atom of sulfur in place of silicon at the coincidence boundary between Si-terminated (111) NiSi2 and Ta-terminated (0001) TaN of the WC structure type, energetically preferred site, 0.88 nm² of interface per solute atom, 7:12 surface cells matched at 10.9°, mismatch strain of -1% and -1% taken up by TaN; r²SCAN (remark: an idealized interface, with no sites tried inside the TaN); nearest Ni neighbor distance of the S solute 2.22 Å; nearest Ta neighbor distance of the S solute 2.33 Å; nearest Si neighbor distance of the S solute 2.57 Å; net atomic charge of the S solute (Bader) -1.07 e; Voronoi polyhedral volume of the S solute atom 14.4 Å³